{"formula": "bare (111)-oriented copper surface", "case": "surface Cu atom (bonded to 9 Cu, and to Cl and Mo of the adsorbate; 0.2 Å above the adsorbate-free surface's top heavy atom; one of 2 alike) beside the adsorbed product of the step MoCl4* → MoCl3* + Cl* (earlier: MoCl5 dissociates at its bond to Cl), surface coverage 1.14 nm⁻²", "xc": "r2SCAN+rVV10", "remark": "the product may have lower forms", "shortest bond length Cu-Cu [Å]": 2.47, "longest bond length Cu-Cu [Å]": 2.66, "bond length Cu-Cl (to the adsorbate) [Å]": 2.50, "bond length Cu-Mo (to the adsorbate) [Å]": 3.08}